DFT-LDA predicts that the (010) facet of ScTiN2 (scandium titanium nitride) (space group Pmmn, #59) (6.6-Å-thick slab) has a DOS near EF (about ±0.2 eV) of 0.301 states/eV per atom.